Relaxed structures from a DFT study of these cases:
- an O vacancy with 2 N in place of 2 O beside it near the interface of orthorhombic HfO2(100) on amorphous SiO2
- an O vacancy near the interface of orthorhombic HfO2(100) on amorphous SiO2

They can include metastable forms and reference structures, such as a clean host or a free molecule. Learned potentials proposed many of the starting structures, and made any amorphous part.

A periodic cell (Hf50N2O171Si37), relaxed in r2SCAN:
260
Lattice="11.2608 0 0 0.0512 11.2991 0 0 0 25.829" pbc="T T T"
O 9.618 7.982 0.011
O 11.148 10.221 0.015
O 6.691 1.077 0.123
O 2.851 6.013 0.152
O 4.908 7.648 0.228
O 9.253 1.904 0.29
O 0.314 6.764 0.327
O 7.212 8.843 0.272
O 4.838 4.134 0.404
O 2.424 10.915 0.379
Hf 2.385 1.829 0.935
Hf 9.055 4.114 0.941
Hf 1.072 4.953 0.937
Hf 3.526 9.303 1.098
Hf 11.232 8.581 1.181
Hf 6.789 10.692 1.245
Hf 5.861 2.786 1.338
Hf 4.6 5.864 1.273
Hf 10.409 0.606 1.418
Hf 8.175 7.383 1.405
O 8.742 10.694 1.737
O 4.21 1.586 1.769
O 10.848 3.687 1.829
O 6.535 6.18 1.865
O 1.831 8.417 1.888
O 0.93 1.083 2.435
O 7.656 3.313 2.403
O 2 3.385 2.419
O 5.306 10.042 2.39
O 3.193 5.556 2.634
O 8.841 5.585 2.572
O 9.878 7.899 2.552
O 6.452 1.009 2.71
O 4.126 7.88 2.667
O 10.982 10.187 2.674
O 0.703 6.104 2.942
O 5.277 3.986 3.016
O 7.468 8.619 3.003
O 3.003 10.668 3.009
O 9.752 1.613 3.101
Hf 4.587 0.5 3.596
Hf 0.248 2.832 3.594
Hf 7.017 5.09 3.633
Hf 2.389 7.283 3.605
Hf 9.225 9.655 3.709
Hf 7.909 1.803 4.002
Hf 3.404 4.048 3.989
Hf 10.248 6.28 4.005
Hf 5.619 8.546 3.965
Hf 1.251 10.83 3.973
O 3.463 1.947 4.445
O 10.288 4.217 4.505
O 5.788 6.482 4.47
O 1.252 8.747 4.513
O 8.053 11.05 4.519
O 0.495 1.276 5.006
O 7.258 3.547 5.035
O 9.518 8.075 5.045
O 5.023 10.299 5
O 2.725 5.788 5.076
O 1.65 3.531 5.193
O 8.422 5.804 5.207
O 6.13 1.28 5.295
O 3.928 8.025 5.293
O 10.665 10.335 5.267
O 9.12 2.015 5.74
O 4.646 4.234 5.698
O 0.162 6.519 5.714
O 6.914 8.782 5.682
O 2.443 11.029 5.722
Hf 2.265 1.783 6.248
Hf 9.07 4.067 6.267
Hf 4.548 6.286 6.272
Hf 0.055 8.601 6.264
Hf 6.815 10.836 6.268
Hf 10.292 0.624 6.618
Hf 5.825 2.857 6.633
Hf 1.339 5.115 6.614
Hf 8.079 7.402 6.591
Hf 3.603 9.616 6.618
O 6.397 6.199 7.107
O 4.081 1.765 7.183
O 10.879 3.964 7.151
O 1.877 8.498 7.169
O 8.627 10.775 7.163
O 0.807 1.131 7.586
O 3.11 5.621 7.613
O 9.856 7.93 7.624
O 5.358 10.182 7.601
O 7.607 3.416 7.678
O 8.778 5.674 7.84
O 6.477 1.144 7.929
O 1.948 3.356 7.862
O 4.224 7.923 7.945
O 10.975 10.162 7.867
O 0.754 6.255 8.342
O 7.465 8.538 8.337
O 9.697 1.767 8.402
O 5.244 3.942 8.4
O 3.036 10.763 8.371
Hf 4.7 0.583 8.906
Hf 0.165 2.902 8.936
Hf 6.99 5.153 8.858
Hf 2.444 7.362 8.883
Hf 9.181 9.678 8.911
Hf 3.388 3.857 9.248
Hf 10.181 6.462 9.222
Hf 1.191 10.825 9.166
Hf 7.879 1.88 9.319
Hf 5.68 8.625 9.311
O 5.792 6.526 9.7
O 10.335 4.416 9.841
O 1.354 8.781 9.788
O 3.418 1.821 9.918
O 8.17 11.183 9.917
O 0.461 1.256 10.099
O 2.817 5.688 10.121
O 9.463 8.1 10.169
O 5.188 10.405 10.169
O 7.277 3.68 10.383
O 8.378 5.92 10.421
O 1.598 3.518 10.545
O 10.628 10.293 10.457
O 6.137 1.427 10.614
O 3.995 8.048 10.74
O 4.633 4.034 11.023
O 9.098 2.194 11.124
O 0.291 6.818 11.063
O 6.916 8.875 11.053
O 1.894 10.815 11.157
Hf 4.55 6.032 11.289
Hf 2.103 1.469 11.505
Hf 9.043 4.241 11.468
Hf 6.687 10.891 11.625
Hf 9.99 0.457 11.71
Hf 0.508 8.965 11.674
Hf 1.343 5.34 11.779
Hf 8.223 7.53 11.84
Hf 5.987 2.931 12.129
O 10.875 4.063 12.42
O 6.178 6.458 12.371
O 8.416 11.053 12.53
O 0.293 1.583 12.643
N 3.119 6.374 12.732
O 9.899 8.369 12.671
Hf 3.795 8.609 12.734
O 8.802 5.775 12.945
O 3.41 1.036 12.96
O 6.047 1.141 13.117
O 5.03 10.269 13.06
O 10.896 10.484 13.146
O 1.994 3.353 13.174
O 7.605 3.704 13.226
N 1.949 9.02 13.298
Si 0.363 3.015 13.376
O 4.648 3.389 13.567
Si 4.692 0.449 13.734
O 0.918 5.738 13.729
O 7.484 8.109 13.663
Si 6.25 7.129 13.911
Si 10.074 9.346 13.984
Si 8.006 5.029 14.171
O 4.866 7.832 14.249
Si 3.243 3.505 14.317
Si 2.374 6.153 14.283
O 11.084 2.91 14.848
O 6.704 5.811 14.767
O 11.157 8.526 14.877
Si 1.5 8.704 14.931
O 3.083 4.92 15.055
O 8.972 9.709 15.108
O 4.651 0.618 15.367
O 2.829 2.38 15.414
O 8.995 4.924 15.44
O 2.277 7.351 15.359
O 0.313 0.476 15.885
Si 11.009 1.949 16.139
O 1.716 9.687 16.227
Si 4.038 1.813 16.326
O 9.446 1.769 16.505
O 5.005 3.125 16.488
O 9.372 7.411 16.473
Si 9.121 9.017 16.586
Si 9.426 5.823 16.739
Si 0.554 10.559 16.95
O 10.836 5.188 17.233
O 0.537 2.728 17.313
O 7.423 3.166 17.273
O 10.412 9.763 17.268
O 7.724 9.247 17.418
Si 5.949 3.617 17.709
O 3.602 1.401 17.839
Si 8.636 2.273 17.804
O 8.496 5.55 18.009
O 5.965 5.189 18.139
Si 11.05 3.877 18.175
O 1.01 11.224 18.365
O 8.023 1.015 18.605
O 9.667 3.169 18.691
Si 7.245 5.84 18.946
Si 7.046 8.962 18.882
O 5.498 2.755 18.999
O 7.28 7.414 19.237
O 5.435 9.097 19.181
Si 4.194 1.855 19.302
O 0.701 4.258 19.424
O 1.278 6.872 19.682
Si 0.381 10.918 19.831
O 10.051 0.018 19.87
Si 8.465 0.14 19.889
O 7.795 9.993 19.888
O 0.509 9.332 19.991
O 4.662 0.539 20.089
O 3.252 2.672 20.361
O 7.421 5.104 20.37
Si 1.178 5.423 20.4
O 3.05 8.744 20.403
Si 1.517 8.227 20.541
Si 4.66 8.8 20.595
O 1.048 0.407 21.041
O 2.653 5.126 20.955
O 8.078 0.95 21.213
O 5.085 4.311 21.195
O 5.165 7.439 21.32
Si 3.565 3.896 21.418
Si 4.69 0.201 21.677
Si 6.581 4.63 21.661
O 0.173 5.521 21.669
O 5.054 9.928 21.696
O 1.024 7.961 22.069
O 7.278 3.296 22.226
O 3.28 0.478 22.359
Si 7.283 1.698 22.367
Si 1.693 0.658 22.492
O 5.785 1.1 22.451
O 6.477 5.776 22.807
Si 0.422 6.641 22.815
Si 5.44 7.022 22.866
O 3.37 3.658 23.015
O 1.373 2.133 23.093
O 4.061 6.69 23.627
O 1.231 10.888 23.616
O 8.091 1.41 23.746
O 10.321 6.78 23.664
O 6.147 8.217 23.728
O 1.584 6.232 23.842
Si 2.486 2.833 24.095
Si 2.799 6.963 24.64
O 3.283 1.72 24.933
O 2.628 8.488 25.145
Si 7.891 1.922 25.238
Si 10.118 6.434 25.249
Si 5.839 8.679 25.227
Si 1.133 11.064 25.206
O 1.849 3.569 25.456
O 10.614 4.783 25.489
O 7.397 3.421 25.596
O 5.172 10.107 25.608
O 0.567 1.23 25.734
O 8.574 5.888 25.799

A periodic cell (Hf50N2O171Si37, charge -1, net moment 1 μB), relaxed in r2SCAN:
260
Lattice="11.2608 0 0 0.0512 11.2991 0 0 0 25.829" pbc="T T T"
O 11.164 10.225 -0.002
O 6.705 1.085 0.128
O 2.865 6.01 0.166
O 4.924 7.645 0.223
O 9.27 1.928 0.313
O 0.333 6.775 0.319
O 7.23 8.852 0.264
O 4.853 4.148 0.398
O 2.437 10.919 0.358
Hf 2.394 1.841 0.932
Hf 9.067 4.132 0.954
Hf 1.082 4.963 0.951
Hf 3.54 9.311 1.095
Hf 11.249 8.592 1.176
Hf 5.872 2.803 1.345
Hf 4.618 5.87 1.292
Hf 6.806 10.7 1.25
Hf 10.429 0.619 1.423
Hf 8.194 7.396 1.403
O 8.759 10.713 1.729
O 4.222 1.599 1.756
O 10.858 3.702 1.835
O 6.557 6.194 1.859
O 1.848 8.428 1.879
O 0.95 1.099 2.427
O 7.67 3.329 2.407
O 2.013 3.404 2.406
O 5.317 10.059 2.389
O 9.893 7.914 2.545
O 8.857 5.601 2.569
O 4.145 7.894 2.649
O 6.464 1.024 2.708
O 3.208 5.578 2.651
O 10.998 10.202 2.663
O 0.717 6.115 2.935
O 5.287 4.016 3.004
O 7.481 8.645 2.988
O 3.017 10.681 2.997
O 9.771 1.622 3.104
Hf 4.599 0.521 3.598
Hf 0.262 2.851 3.606
Hf 7.035 5.11 3.641
Hf 2.412 7.308 3.614
Hf 9.246 9.67 3.712
Hf 7.925 1.819 4.012
Hf 3.414 4.071 4.005
Hf 10.269 6.292 4.013
Hf 5.635 8.568 3.965
Hf 1.266 10.846 3.976
O 3.477 1.973 4.425
O 10.302 4.23 4.508
O 5.8 6.509 4.456
O 1.247 8.762 4.496
O 8.069 11.062 4.517
O 0.508 1.296 5.005
O 7.27 3.568 5.032
O 9.524 8.092 5.039
O 5.041 10.328 5.011
O 2.727 5.814 5.092
O 1.665 3.549 5.195
O 8.438 5.819 5.2
O 3.92 8.054 5.246
O 6.157 1.3 5.28
O 10.678 10.354 5.262
O 9.13 2.03 5.749
O 4.656 4.259 5.688
O 0.17 6.533 5.713
O 6.917 8.801 5.681
O 2.461 11.055 5.694
Hf 2.293 1.807 6.262
Hf 9.07 4.091 6.295
Hf 4.551 6.328 6.268
Hf 0.063 8.619 6.271
Hf 6.833 10.867 6.276
Hf 10.318 0.646 6.626
Hf 5.838 2.88 6.636
Hf 1.347 5.129 6.644
Hf 8.089 7.413 6.596
Hf 3.633 9.652 6.609
O 4.123 1.732 7.129
O 6.401 6.217 7.079
O 1.886 8.552 7.149
O 10.885 3.981 7.167
O 8.646 10.792 7.163
O 0.841 1.142 7.581
O 3.13 5.655 7.636
O 9.866 7.945 7.624
O 5.403 10.2 7.646
O 7.614 3.434 7.677
O 8.755 5.69 7.84
O 6.502 1.158 7.914
O 1.968 3.397 7.878
O 4.244 7.955 7.852
O 10.995 10.186 7.861
O 0.753 6.284 8.329
O 7.496 8.552 8.326
O 3.065 10.775 8.319
O 9.743 1.763 8.416
O 5.239 3.966 8.365
Hf 4.716 0.634 8.921
Hf 6.911 5.213 8.897
Hf 2.475 7.419 8.872
Hf 9.206 9.698 8.899
Hf 0.201 2.898 8.963
Hf 10.187 6.428 9.222
Hf 1.244 10.841 9.171
Hf 7.895 1.923 9.318
Hf 3.411 4.026 9.3
Hf 5.686 8.664 9.278
O 5.708 6.627 9.643
O 3.473 1.938 9.807
O 1.289 8.776 9.8
O 10.339 4.393 9.869
O 8.233 11.205 9.942
O 0.612 1.256 10.112
O 2.726 5.82 10.152
O 9.537 8.136 10.198
O 7.265 3.687 10.336
O 5.053 10.426 10.298
O 8.382 5.93 10.387
O 6.138 1.427 10.547
O 10.704 10.325 10.452
O 1.635 3.527 10.58
O 3.808 8.189 10.556
O 6.948 8.954 10.948
O 4.644 4.327 10.959
O 2.359 10.892 10.97
O 9.097 2.195 11.111
O 0.155 6.72 11.064
Hf 2.283 1.586 11.537
Hf 8.951 4.237 11.506
Hf 4.353 6.364 11.475
Hf 0.262 8.738 11.597
Hf 6.732 10.96 11.641
Hf 9.98 0.45 11.701
Hf 1.223 5.217 11.827
Hf 8.153 7.519 11.776
Hf 5.719 3.013 12.035
O 6.317 6.342 12.129
Hf 3.566 9.62 12.106
O 10.775 3.926 12.463
O 0.312 1.458 12.616
O 8.409 11.132 12.592
O 9.772 8.274 12.743
N 2.937 5.795 12.767
O 8.738 5.789 12.968
N 1.884 8.956 13.017
O 3.328 0.545 13.095
O 5.998 1.231 13.07
O 4.608 7.79 13.148
O 10.826 10.395 13.097
O 7.404 3.778 13.175
O 5.257 10.273 13.168
O 1.891 3.197 13.264
Si 0.264 2.858 13.395
Si 6.063 7.211 13.542
O 7.286 8.219 13.517
O 4.517 3.372 13.655
Si 4.791 0.444 13.814
O 0.687 5.738 13.779
Si 10.064 9.286 13.998
Si 7.751 5.115 14.102
Si 2.197 6.016 14.276
Si 3.119 3.484 14.401
O 6.431 5.987 14.592
Si 1.57 8.691 14.698
O 10.921 2.756 14.848
O 11.221 8.496 14.814
O 8.979 9.624 15.145
O 2.778 4.817 15.226
O 2.371 7.362 15.152
O 4.797 0.672 15.438
O 2.821 2.278 15.466
O 8.634 4.945 15.455
O 0.246 0.372 15.871
O 1.811 9.684 16.015
Si 10.918 1.823 16.157
Si 4.074 1.822 16.366
O 9.38 7.332 16.437
O 9.372 1.629 16.584
O 4.958 3.192 16.556
Si 9.183 8.931 16.61
Si 9.322 5.745 16.688
Si 0.643 10.436 16.865
O 10.727 5.015 17.054
O 10.533 9.603 17.248
O 0.472 2.61 17.314
O 7.398 3.142 17.311
O 7.826 9.195 17.502
Si 5.942 3.643 17.754
O 3.66 1.373 17.877
Si 8.581 2.22 17.855
Si 10.994 3.811 18.114
O 8.542 5.55 18.079
O 5.999 5.214 18.184
O 1.125 11.07 18.299
O 7.941 1.007 18.704
O 9.635 3.12 18.71
Si 7.287 5.826 19.01
Si 7.125 8.933 18.956
O 5.506 2.786 19.053
O 5.505 9.075 19.215
Si 4.233 1.839 19.334
O 0.651 4.294 19.328
O 7.342 7.392 19.349
O 10.11 0.041 19.727
O 1.264 6.869 19.655
Si 0.437 10.891 19.765
Si 8.524 0.123 19.923
O 0.506 9.319 20.047
O 7.869 9.967 19.966
O 4.73 0.527 20.114
Si 1.16 5.407 20.346
O 3.265 2.631 20.389
O 7.442 5.053 20.414
O 3.073 8.703 20.36
Si 1.535 8.204 20.536
Si 4.679 8.761 20.598
O 2.641 5.087 20.876
O 1.088 0.399 20.987
O 5.076 4.314 21.222
O 8.224 0.908 21.288
O 5.175 7.401 21.332
Si 3.553 3.887 21.412
O 0.192 5.494 21.647
Si 4.721 0.166 21.695
Si 6.58 4.59 21.692
O 5.031 9.883 21.714
O 1.083 7.912 22.068
O 7.259 3.239 22.237
O 3.306 0.482 22.352
Si 7.343 1.644 22.394
Si 1.712 0.655 22.457
O 5.864 1 22.471
O 6.49 5.742 22.833
Si 0.454 6.601 22.809
Si 5.455 6.993 22.882
O 3.337 3.684 23.009
O 1.378 2.127 23.058
O 4.074 6.666 23.635
O 1.243 10.895 23.592
O 10.351 6.764 23.652
O 6.163 8.198 23.729
O 8.142 1.403 23.782
O 1.607 6.192 23.846
Si 2.468 2.837 24.086
Si 2.812 6.946 24.648
O 3.277 1.727 24.913
O 2.641 8.477 25.132
Si 10.137 6.44 25.245
Si 5.855 8.677 25.227
Si 1.146 11.072 25.188
Si 7.911 1.933 25.263
O 1.843 3.572 25.449
O 10.627 4.791 25.494
O 7.41 3.433 25.6
O 5.186 10.106 25.599
O 0.577 1.235 25.719
O 8.589 5.9 25.793
O 9.638 7.99 25.826

A periodic cell (Hf50N2O171Si37, charge -2), relaxed in r2SCAN:
260
Lattice="11.2608 0 0 0.0512 11.2991 0 0 0 25.829" pbc="T T T"
O 9.657 7.98 0.009
O 11.165 10.219 0.026
O 6.71 1.081 0.129
O 2.895 6.015 0.131
O 4.951 7.635 0.204
O 9.279 1.91 0.283
O 0.368 6.782 0.31
O 7.25 8.853 0.255
O 4.869 4.148 0.389
O 2.449 10.917 0.375
Hf 2.397 1.838 0.963
Hf 9.088 4.125 0.953
Hf 1.118 4.985 1.001
Hf 3.555 9.305 1.1
Hf 11.258 8.582 1.198
Hf 5.874 2.8 1.344
Hf 4.625 5.869 1.288
Hf 6.812 10.695 1.258
Hf 10.425 0.616 1.438
Hf 8.2 7.385 1.4
O 8.762 10.711 1.73
O 4.226 1.601 1.774
O 10.879 3.687 1.834
O 6.57 6.18 1.847
O 1.867 8.417 1.868
O 0.953 1.081 2.442
O 7.672 3.317 2.401
O 2.016 3.376 2.437
O 5.319 10.043 2.388
O 3.166 5.55 2.602
O 8.868 5.586 2.557
O 4.162 7.858 2.628
O 9.894 7.901 2.551
O 6.463 1.013 2.702
O 10.997 10.194 2.664
O 0.711 6.11 2.922
O 5.284 4.024 2.991
O 7.484 8.633 2.973
O 3.025 10.664 3
O 9.767 1.62 3.1
Hf 4.606 0.508 3.612
Hf 0.263 2.836 3.62
Hf 7.045 5.098 3.638
Hf 2.43 7.297 3.617
Hf 9.249 9.658 3.721
Hf 7.918 1.807 4.013
Hf 3.419 4.057 4.003
Hf 10.268 6.281 4.021
Hf 5.642 8.553 3.965
Hf 1.27 10.832 3.983
O 3.486 1.958 4.439
O 5.803 6.49 4.439
O 10.304 4.217 4.502
O 1.242 8.742 4.468
O 8.06 11.05 4.502
O 0.507 1.281 5.009
O 7.265 3.554 5.026
O 9.526 8.075 5.037
O 5.044 10.308 5.012
O 2.741 5.792 5.065
O 1.672 3.527 5.196
O 8.443 5.8 5.184
O 3.921 8.039 5.215
O 10.681 10.338 5.237
O 6.14 1.286 5.268
O 9.123 2.014 5.73
O 4.656 4.234 5.686
O 0.185 6.509 5.697
O 6.918 8.777 5.661
O 2.465 11.034 5.697
Hf 2.298 1.79 6.277
Hf 9.067 4.07 6.294
Hf 4.562 6.316 6.267
Hf 0.074 8.6 6.264
Hf 6.825 10.854 6.278
Hf 10.314 0.634 6.618
Hf 5.833 2.859 6.648
Hf 1.356 5.103 6.642
Hf 8.088 7.394 6.598
Hf 3.64 9.623 6.623
O 10.892 3.948 7.144
O 6.415 6.175 7.06
O 1.912 8.495 7.098
O 8.65 10.764 7.125
O 4.114 1.72 7.173
O 0.841 1.117 7.574
O 3.139 5.625 7.608
O 9.883 7.913 7.609
O 5.409 10.18 7.649
O 7.611 3.413 7.673
O 8.765 5.659 7.819
O 4.268 7.913 7.813
O 11 10.168 7.794
O 6.518 1.127 7.883
O 1.971 3.362 7.888
O 0.759 6.22 8.311
O 7.499 8.521 8.291
O 3.067 10.74 8.334
O 9.732 1.763 8.38
O 5.244 3.925 8.379
Hf 0.179 2.882 8.949
Hf 6.942 5.176 8.9
Hf 2.503 7.343 8.854
Hf 9.199 9.694 8.877
Hf 4.752 0.597 8.953
Hf 1.227 10.79 9.131
Hf 10.19 6.415 9.206
Hf 7.881 1.907 9.339
Hf 3.435 3.929 9.34
Hf 5.71 8.623 9.308
O 5.716 6.549 9.621
O 1.25 8.731 9.63
O 10.298 4.354 9.838
O 3.455 1.87 9.921
O 8.303 11.235 9.901
O 0.557 1.204 10.081
O 2.741 5.717 10.14
O 9.531 8.133 10.176
O 10.698 10.295 10.337
O 5.04 10.367 10.282
O 7.276 3.687 10.369
O 8.397 5.951 10.386
O 6.091 1.401 10.464
O 3.822 8.038 10.46
O 1.581 3.484 10.597
O 6.954 8.892 10.911
O 4.623 4.175 11.009
O 0.132 6.657 10.983
O 9.089 2.192 11.13
O 2.244 10.803 11.058
Hf 4.412 6.233 11.435
Hf 2.12 1.536 11.493
Hf 8.973 4.261 11.49
Hf 0.29 8.694 11.464
Hf 9.909 0.376 11.617
Hf 8.239 7.584 11.805
Hf 6.589 11.02 11.766
Hf 1.26 5.255 11.863
O 6.366 6.328 12.123
Hf 3.4 9.341 12.053
Hf 5.873 2.976 12.257
O 10.757 4.008 12.517
O 8.445 10.88 12.487
O 0.241 1.503 12.583
N 2.989 5.829 12.777
O 9.936 8.196 12.835
O 11.01 10.349 12.905
O 3.337 1.119 13.013
O 6.34 1.288 12.978
O 8.776 5.845 12.959
O 5.015 10.463 13.022
O 4.63 7.791 13.06
O 7.476 3.842 13.234
O 1.836 3.332 13.258
Si 0.24 2.888 13.385
Si 6.084 7.243 13.493
O 7.278 8.288 13.493
O 4.527 3.475 13.661
O 0.728 5.946 13.763
Si 10.342 9.308 13.964
Si 3.95 11.248 14.031
Si 7.807 5.207 14.11
N 2.816 10.009 14.1
Si 2.245 6.179 14.271
Si 3.102 3.592 14.375
O 6.478 6.064 14.596
O 0.354 8.791 14.802
O 10.953 2.707 14.854
O 2.549 7.502 15.148
Si 1.951 9.011 15.109
O 9.202 9.63 15.08
O 2.781 4.936 15.208
O 4.469 0.547 15.472
O 2.764 2.428 15.477
O 8.692 5.014 15.454
O 0.398 0.333 15.945
Si 11.03 1.792 16.169
Si 3.971 1.823 16.35
O 9.507 7.385 16.427
O 5.034 3.065 16.496
O 9.489 1.561 16.615
Si 9.21 8.977 16.569
Si 9.398 5.798 16.68
O 1.84 9.561 16.68
O 10.789 5.05 17.049
Si 0.597 10.486 17.106
O 0.55 2.653 17.297
O 7.468 3.088 17.297
O 7.775 9.184 17.368
O 10.435 9.705 17.369
Si 5.987 3.558 17.695
Si 8.667 2.188 17.845
O 3.544 1.476 17.896
Si 11.054 3.835 18.096
O 6.038 5.144 18.076
O 8.594 5.584 18.055
O 0.851 0.028 18.47
O 8.016 0.979 18.686
O 9.7 3.125 18.689
Si 7.061 8.926 18.823
Si 7.279 5.808 18.919
O 5.507 2.771 19.027
O 5.453 9.114 19.142
O 7.234 7.38 19.2
Si 4.186 1.892 19.331
O 0.692 4.339 19.32
O 1.3 6.922 19.666
O 7.815 9.912 19.866
Si 0.344 10.964 19.935
Si 8.423 0.08 19.956
O 4.658 0.57 20.115
O 0.557 9.384 20.06
O 10.054 11.281 20.056
Si 1.172 5.456 20.347
O 3.261 2.692 20.419
O 7.431 5.082 20.351
O 3.095 8.762 20.41
Si 1.561 8.254 20.555
Si 4.707 8.826 20.575
O 2.633 5.137 20.932
O 1.01 0.495 21.106
O 5.072 4.377 21.203
O 7.94 0.849 21.267
O 5.218 7.468 21.304
Si 3.559 3.938 21.445
Si 6.585 4.641 21.647
O 0.175 5.546 21.626
Si 4.678 0.215 21.697
O 5.109 9.954 21.676
O 1.076 7.956 22.077
O 7.255 3.286 22.198
O 3.258 0.423 22.374
Si 7.227 1.695 22.403
Si 1.69 0.69 22.545
O 5.713 1.146 22.521
O 6.522 5.796 22.786
Si 0.461 6.63 22.806
Si 5.479 7.042 22.851
O 3.379 3.71 23.043
O 1.407 2.17 23.137
O 4.095 6.696 23.591
O 1.212 10.907 23.639
O 10.365 6.77 23.662
O 6.18 8.236 23.715
O 8.082 1.432 23.753
O 1.632 6.21 23.815
Si 2.521 2.868 24.14
Si 2.838 6.96 24.624
O 3.319 1.739 24.947
O 2.673 8.489 25.115
Si 5.873 8.683 25.224
Si 1.144 11.069 25.233
Si 7.907 1.933 25.256
Si 10.165 6.435 25.256
O 1.885 3.582 25.503
O 10.659 4.795 25.513
O 7.419 3.433 25.601
O 5.199 10.106 25.605
O 0.586 1.238 25.748
O 8.61 5.89 25.784
